First-principles data

With GGA-PBE, we obtain for the chromium manganese silicide CrMnSi2 in P21 (uniaxial ε_[010] = +3%, ε_⊥ = 0) (remark: doubtful) an E_strain of 10.84 meV per atom.

With GGA-PBEsol, we obtain for rhombohedral germanium(II) telluride ((11-20)-plane biaxial strain: -1%) an E_strain of 1.818 meV per atom and a mean in-plane stress σ_∥ (positive = tensile) of -1.064 GPa.

With PBE+D3(BJ), we obtain for GeBi2I2 in R-3m (biaxially strained by +2.4% in the (0001) plane, cell otherwise fixed) an E_strain of 8.493 meV per atom and a mean in-plane stress σ_∥ (positive = tensile) of 1.678 GPa.

Calculations on the gallium tin oxide Ga4SnO8 in C2/m ((100)-plane biaxial strain: +4.5%) with GGA-PBE yield an E_strain of 38.63 meV per atom and a mean in-plane stress σ_∥ (positive = tensile) of 11.21 GPa.

Calculations on ZnHgSSe in Pmm2 ((001)-plane biaxial strain: -3%) with SCAN yield an E_strain of 7.536 meV per atom and a mean in-plane stress σ_∥ (positive = tensile) of -1.774 GPa.

Calculations on the tin germanide SnGe3 in P-3m1 ((0001)-plane biaxial strain: +3%) with GFN1-xTB (tight binding) yield an E_strain of 14.92 meV per atom and a mean in-plane stress σ_∥ (positive = tensile) of 2.972 GPa.

Calculations on rutile iron difluoride in P42/mnm (strained +2.25% in shear between [110] and [001]) with HSE (remark: doubtful: it includes the strain energy of another functional's geometry) yield an E_strain of 0.746 meV per atom.

Calculations on the tin silicide Sn2Si3 in C2/m (strained +2.4% in shear between [001] and [010]) with PET-MAD-S 1.6 (machine-learned potential) yield an E_strain of 1.888 meV per atom and a shearing stress (τ) of 1.032 GPa.

Calculations on La2TiO5 in Pnma (+1.6% uniaxial strain along [100]) with r²SCAN yield an E_strain of 1.343 meV per atom and an axial stress under uniaxial loading (tensile positive) of 1.899 GPa.

With GFN1-xTB (tight binding), we obtain for the gallium aluminum arsenide GaAlAs2 in C222 (biaxially strained by +3% in the (010) plane, cell otherwise fixed) an E_strain of 15.52 meV per atom and a mean in-plane stress σ_∥ (positive = tensile) of 3.347 GPa.

Calculations on the hafnium titanium nitride Hf2TiN3 in Immm ((001)-plane biaxial strain: -0.8%) with PET-OMat-S (machine-learned potential) yield an E_strain of 2.206 meV per atom and a mean in-plane stress σ_∥ (positive = tensile) of -4.011 GPa.

With SevenNet-0 (machine-learned potential), we obtain for the cadmium zinc selenide CdZn3Se4 in Pmm2 (biaxially strained by +3.6% in the (100) plane, cell otherwise fixed) an E_strain of 23.22 meV per atom and a mean in-plane stress σ_∥ (positive = tensile) of 3.818 GPa.

With PET-OMAD-S (machine-learned potential), we obtain for Si3C2Ge in I-4m2 ((001)-plane biaxial strain: -4.5%) an E_strain of 36.04 meV per atom and a mean in-plane stress σ_∥ (positive = tensile) of -9.562 GPa.

With PET-OMat-S (machine-learned potential), we obtain for sodium lutetium sulfide in R-3m (strained +3.6% in shear between [1-100] and [11-20]) an E_strain of 3.596 meV per atom and a shearing stress (τ) of 1.485 GPa.

With PET-OMat-S (machine-learned potential), we obtain for the yttrium scandium nitride YSc2N3 in Cmcm (-0.75% uniaxial deformation along [010]) an E_strain of 0.282 meV per atom and an axial stress under uniaxial loading (tensile positive) of -0.771 GPa.

With GGA-PBEsol, we obtain for In2SbBi in P21/m (+2.4% biaxial strain in the (001) plane, other dimensions held) (remark: doubtful) an E_strain of 8.569 meV per atom.